DFT results

[PBEsol] La4O (space group #166), S_O, 1 out of 7: density of states within about 0.4 eV of the Fermi energy = 1.099 states/eV per atom
[PBEsol] Zr3Ir2AuAl3 (space group #189), (10-10) slab, 12.6 Å slab: density of states within about 0.2 eV of the Fermi energy = 0.579 states/eV per atom
[HSE06] MgNiN (space group #123), (110) slab, 11.0 Å slab (remark: doubtful: it includes the strain energy of another functional's geometry): surface energy = 0.80 J m⁻²
[PBEsol] FeCoNi2 (space group #6) (remark: doubtful: it relaxed to a cell whose proportions differ from the given one's by over 8%): E_form = -0.01 eV per atom